When the initial uptake of RuO4 after the inhibitor trimethylamine (100 Pa; a layer with a one-molecule gap in each cell wherever it stays) on bare Ru(0001) against SiOCH (modelled by methylated amorphous SiO2 with 2.8 Si-CH3 and 1.4 OH per nm²) (p_precursor = 10 Pa) is calculated with transition-state theory on optB88-vdW//r2SCAN+rVV10 (no better than guessing on published processes) (remark: r2SCAN+rVV10 missed its lab check on sticking probabilities; first steps on ideal surfaces, not a film's selectivity; one patch of a glass that a learned potential made; the slab may have a lower form; this approach missed its lab check on selectivity; uptake on Ru(0001) may be too high; uptake on SiOCH may be too low), the log10 of the uptake rate ratio of Ru(0001) to SiOCH at 150 °C is 12.0, the log10 of the uptake rate ratio of Ru(0001) to SiOCH at 250 °C is 10.5 and the log10 of the uptake rate ratio of Ru(0001) to SiOCH at 350 °C is 9.5.